Simulation summary

HSE06 gives Sn2SiSe4 (Cm) a hole mass (harmonic mean over directions) of 0.239 m_e.